formula, case, method, remark, "log10 of the surface mass-transport diffusivity δD in cm³/s at 100 °C (along [11-1], stoichiometric crystal)", "log10 of the surface mass-transport diffusivity δD in cm³/s at 300 °C (along [11-1], stoichiometric crystal)", "log10 of the surface mass-transport diffusivity δD in cm³/s at 400 °C (along [11-1], stoichiometric crystal)"
V_Si on Si-terminated C11b WSi2(112), surface atoms displaced to the lowest-energy structure found in the as-cut cell, PBEsol + transition-state theory with r2SCAN vibrations, the same calculation in r2SCAN missed its lab check on pure metals' adatoms; may depend on the cell's size; this form of the face wouldn't be stable in equilibrium; may not be converged with the cell's size, -35.3, -26.3, -23.8